Simulation summary

With r2SCAN meta-GGA, we obtain for Cu1 Ni1 Pt1 Sn1 in F-43m, no. 216 a closest Ni–Cu contact distance of 2.66 Å, a closest Ni–Sn contact distance of 2.66 Å and a closest Pt–Cu contact distance of 2.66 Å. Calculations on Sc3ZrNi4 in R-3m with r2SCAN meta-GGA yield a B_0 of 124 GPa. Calculations on Cr1 Fe1 Nb2 in Fm-3m, no. 225 with r2SCAN meta-GGA yield a reflectivity at 450 nm of 61 %, a reflectivity at 550 nm of 65 %, a reflectivity at 633 nm of 68 % and a reflectivity at 650 nm of 69 %. With r²SCAN+rVV10, we obtain for Bi2 Cl1 I1 S2 in Pmm2, no. 25 a Bi 6s PDOS per atom integrated over occupied states of 2.0, a VBM-referenced center of mass of the occupied Bi 6s partial DOS of -9.94 eV, a Bi 6p PDOS per atom integrated over occupied states of 2.1, a S 3p PDOS per atom integrated over occupied states of 4.7, a VBM-referenced center of mass of the occupied S 3p partial DOS of -2.22 eV and an I 5p PDOS per atom integrated over occupied states of 5.2. Calculations on ordered In0.3Ga0.7 in C2/m, no. 12 with r2SCAN meta-GGA yield an interband contribution to ε_2 at 0.5 eV of 181, an interband contribution to ε_2 at 0.75 eV of 128, an interband contribution to ε_2 at 1 eV of 120, an interband contribution to ε_2 at 1.25 eV of 70, an interband contribution to ε_2 at 1.5 eV of 45 and an interband contribution to ε_2 at 2 eV of 19. Calculations on As2 C2 Hf1 V3 in P3m1, no. 156 with r2SCAN meta-GGA yield an unscreened Drude plasma energy of 3.04 eV, an energy of the lowest-lying plasmon of 21.78 eV, a localized surface plasmon resonance quality factor −ε_1/ε_2 at 633 nm of 0.07, a solar absorptance of an opaque sample of 44 %, a visible light transmittance of a 10 nm film of 26 % and a spectral width of the indefinite-permittivity range of 0.00 eV. With r2SCAN meta-GGA, we obtain for Ba2 Ge1 Rh2 in C2/c, no. 15 an electric field gradient V_zz at Ge of 5.57 ×10²¹ V/m², a η_Q(Ge) of 0.35, an absolute value of eQV_zz/h at the germanium nucleus of 26.4 MHz and a highest NQR transition frequency for Ge of 4.36 MHz. With r2SCAN meta-GGA, we obtain for the 119Sn Mössbauer spectrum of Ba3NiSn2O9 in P-3m1 a Sn isomer shift δ (vs. CaSnO3 or SnO2) of 0.11 mm/s, a nuclear quadrupole splitting of Sn of 0.04 mm/s, an electric field gradient V_zz at Sn of -0.44 ×10²¹ V/m² and a η_Q(Sn) of 0.00. With r²SCAN+rVV10, we obtain for Au1 O4 V1 in Cc, no. 9 a C46 of 1.1 GPa. With HSE06 hybrid DFT, we obtain for Li4 Pa3 S8 in C2, no. 5 a calculated smallest direct gap of 1.96 eV. Calculations on Mo1 Ru5 Zr6 in Cmmm, no. 65 with r2SCAN meta-GGA yield an unscreened Drude plasma energy of 5.08 eV, an unscreened plasma energy (minimum over polarisation directions) of 4.81 eV, an energy of the lowest-lying plasmon of 11.65 eV, a solar absorptance of an opaque sample of 43 %, a visible light transmittance of a 10 nm film of 17 % and a spectral width of the indefinite-permittivity range of 0.00 eV. With r²SCAN+rVV10 shifted to the HSE06 gap, we obtain for C14H24Cl12MnN8Nb6 in Fm-3m, no. 225 an α at 589 nm (direct transitions only) of 63 per μm and an ideal solar cell efficiency for a 0.5 μm thick absorber with direct absorption only of 9.5 %.